[G0W0@ωB97X-D3(BJ)//ωB97X-D3(BJ)] gaseous MgF, name: magnesium monofluoride (remark: not checked against measurements): binding energy of the occupied level numbered 1 from the HOMO, degenerate sets counted once = 8.0 eV, binding energy of the occupied level numbered 2 from the HOMO, degenerate sets counted once = 12.9 eV, binding energy of the occupied level numbered 3 from the HOMO, degenerate sets counted once = 13.7 eV, binding energy of the occupied level numbered 4 from the HOMO, degenerate sets counted once = 33.7 eV
[PBEsol on HSE06 geometries] MgO [Fm-3m], Mn on Mg's site, charge +1, spin 2, about D4h symmetry, nucleus: Mn with 6 O at 1.98 to 2.17 Å, part of the defect and with the most spin (remark: transition-metal guests' couplings missed their lab check; the orbital term is left out, and may be large): isotropic ⁵⁵Mn HFC a_iso = -111 MHz, ⁵⁵Mn dipolar HFC constant (A∥ − A_iso)/2 = 30.0 MHz
[r²SCAN] a-In–Ga–Zn–O with cation ratio In:Ga:Zn = 1:3:2, O atom (bonded to 3 Ga; 2.75 Å from the defect) at interstitial H (charge -1; as H on metal; nearest metals In at 1.9 Å, Ga at 1.9 Å, Zn at 2.0 Å, Ga at 3.1 Å and Ga at 3.3 Å) (remark: such values missed their lab check; a learned potential made the glass; usually not the lowest form at this charge): ¹⁷O quadrupolar coupling constant C_Q = 5.85 MHz, EFG asymmetry parameter η = 0.39
[r²SCAN] Ga at an Zr site in a-ZrB₂, site-averaged (remark: not checked against measurements; a learned potential made the glass; only 2 sites gave a value; sites were chosen for an easy hop of the host's atom): energy barrier for hopping into an adjacent Zr vacancy = 0.35 eV
[transition-state theory with Eckart tunneling on PW6B95-D3(BJ)//ωB97X-D3(BJ)] gas-phase protolysis Mo(CH2CHCH2)Cp(CO)2 + HBr → MoCpBr(CO)2 + CH3CHCH2 (remark: the same calculation in ωB97M-V missed its lab check on rates): log10 rate constant (cm3 molecule-1 s-1, 100 °C, high-P limit) = -21.7, log10 rate constant (cm3 molecule-1 s-1, 200 °C, high-P limit) = -20.0, log10 rate constant (cm3 molecule-1 s-1, 300 °C, high-P limit) = -18.8, log10 rate constant (cm3 molecule-1 s-1, 400 °C, high-P limit) = -18.0
[DD-PBE0 on HSE06 geometries] ordered Hf₀.₅Zr₀.₅O₂ [Pc, monoclinic], point defect Ag_Hf, polar orthorhombic phase, Hf and Zr in alternate (001) planes, charge 0, spin 1/2, about C1 symmetry, nucleus: Hf with 8 O at 2.04 to 2.69 Å, 2.69 Å from the atom with the most spin: spin-up minus spin-down electron count in the atom's Voronoi cell = -0.008 electrons
[HSE06-D3(BJ)//r2SCAN+rVV10] fluorinated α-Al₂O₃(11̄02) with surface densities of 8.2 nm⁻² terminal F and 8.2 nm⁻² bridging F, etch step *AlF + HF(g) → *AlF-F + H (on 1 O), where F is shared with Al and Al (HF splitting its H-F bond), at a site with one Al that starts bonded to O at 1.83, O at 1.85, O at 1.88, O at 1.94, O at 2.00 and F at 1.93 Å, 1.22 nm² cell (remark: the surface is metastable, as it has a lower form): calculated thin-slab energy gap before the reaction step, taking surface states into account = 7.51 eV, highest occupied level of the slab relative to the vacuum level before reaction = -12.46 eV, slab LUMO energy vs. vacuum before the reaction step = -4.95 eV
[r2SCAN with HSE06 band edges] ordered Sc₀.₁₂₅Al₀.₈₇₅N [Cm, monoclinic], point defect Se_N, atomically ordered alloy, substitution at the 2a Wyckoff site, 4 neighbouring Al atoms, average site–Al distance 1.94 Å (remark: a further charge may be stable; this method missed its lab check): maximum stable charge state, q_max = 1 e, q_min (lowest stable charge state) = 0.00 e
[PBEsol on HSE06 geometries] zinc-blende SiGe [F-43m], Au on Si's site, an ordered alloy, charge 0, spin 1/2, about Cs symmetry, nucleus: Au with 4 Ge at 2.43 to 2.51 Å, part of the defect, 2.5 Å from the atom with the most spin (remark: not the lowest state that a search found; the ground state is unsure; sensitive to the k-mesh): spin-up minus spin-down electron count in the atom's Voronoi cell = 0.132 electrons
[PBEsol on HSE06 geometries] GaAs (gallium arsenide), (Ga_As–Si_As) defect complex, charge 0, spin 1/2, about C1 symmetry, nucleus: Ga with 3 Ga at 2.39 to 2.52 Å, part of the defect and with the most spin (remark: sensitive to the k-mesh): spin-up minus spin-down electron count in the atom's Voronoi cell = 0.171 electrons
[r²SCAN] SiO₂ (silica) [P4₁2₁2, tetragonal], α-cristobalite structure, tension along [001] under uniaxial stress (remark: past the first instability in r2SCAN): transverse strain perpendicular to the loading direction and to [100] at 30% tensile strain = -2.8 %, transverse strain perpendicular to the loading direction and to [100] at 32.5% tensile strain = -3.5 %, transverse strain perpendicular to the loading direction and to [100] at 35% tensile strain = -4.1 %, transverse strain perpendicular to the loading direction and to [100] at 37.5% tensile strain = -4.7 %, transverse strain perpendicular to the loading direction and to [100] at 40% tensile strain = -5.2 %, transverse strain perpendicular to the loading direction and to [100] at 42.5% tensile strain = -5.7 %
[LAK on r2SCAN geometries] a-InZnO (In:Zn = 1:2), Zn atom (bonded to 4 O; 3.43 Å from the defect) at interstitial H (charge -1; as a hydroxyl; nearest metals Zn at 2.3 Å, In at 2.4 Å, Zn at 2.5 Å, Zn at 2.6 Å and In at 3.1 Å) (remark: such values missed their lab check; a learned potential made the glass; it may ionize in a larger cell; metals trap two of the electrons, and in HSE06 such forms are almost never as stable as charge +1; includes a lasting rearrangement of the glass; the sign means little, as η is near 1): C_Q (e²qQ/h) of ⁶⁷Zn = -8.0 MHz
[rev-vdW-DF2] N(CH₃)₃ adsorbed on the Al/Cu-terminated (001) surface of η2-CuAl, indexed with b < c < a: minimum bond length from adsorbed-species nitrogen to surface aluminum = 2.15 Å, r_max(C–N), adsorbate-internal bonds = 1.49 Å
[r2SCAN+rVV10] Mg adatom on Re(0001) (remark: this method missed its lab check on metal adatoms): adatom binding energy relative to the free atom (negative = bound) = -2.600 eV
[ωB97X-D3(BJ)] the gas-phase reaction MoH2Cp2 + Si(OSiH3)3 → MoHCp2 + SiH(OSiH3)3, second reactant: a molecular model of an E′ centre, which is a threefold Si with an unpaired electron; surface modeled: silica: ΔS_r(T = 298 K, P = 1 bar) = -13.5 J/(mol K)
[HISS] rutile titanium dioxide [P4₂/mnm, tetragonal], point defect Ni_Ti, net spin moment: 2 μB for charge +2, 1 μB for charge +1 (remark: the same atoms are lower as another defect; the spin is unsure; one charge is never the lowest (negative U); depends on the cell's size; such values missed their lab check): E(q = +2, R_eq of q = +1) − E(q = +2, R_eq of q = +2) = 1.30 eV, Huang–Rhys factor S for relaxation in charge state +2 from the geometry of charge state +1 = 34, accepting-mode phonon energy ħΩ for charge state +2, along the +2/+1 configuration coordinate = 33 meV, E(q = +1, R_eq of q = +2) − E(q = +1, R_eq of q = +1) = 1.18 eV, Huang–Rhys factor S for relaxation in charge state +1 from the geometry of charge state +2 = 30, accepting-mode phonon energy ħΩ for charge state +1, along the +2/+1 configuration coordinate = 34 meV